{"formula": "monoclinic W4NbMoC6 (tungsten niobium molybdenum carbide)", "sg": "Cm", "xc": "r2SCAN", "average bond length from Mo to its 6 closest atoms [angstrom]": 2.213, "average bond length from Nb to its 6 closest atoms [angstrom]": 2.244}
{"formula": "orthorhombic Mo2WO9 (molybdenum tungsten oxide)", "sg": "Cmmm", "xc": "PBE", "average bond length from Mo to its 6 closest atoms [angstrom]": 1.911}
{"formula": "monoclinic Mo2WS6 (molybdenum tungsten sulfide)", "sg": "Cm", "xc": "PBE+D3(BJ)", "average bond length from Mo to its 6 closest atoms [angstrom]": 2.402, "average bond length from W to its 6 closest atoms [angstrom]": 2.401}
{"formula": "monoclinic MoIrO4 (molybdenum iridium oxide)", "sg": "P2_1/c", "xc": "PBEsol", "average bond length from Mo to its 6 closest atoms [angstrom]": 1.975}